Computed values

1. cubic NbAlSrBaO₆ in F4̄3m: DFT-HSE06 (remark: doubtful: it includes the strain energy of another functional's geometry) energy of mixing ΔE_mix (reference states: Sr₂AlNbO₆ and Ba₂AlNbO₆, both in space group Fm3̄m) 8.354 meV/atom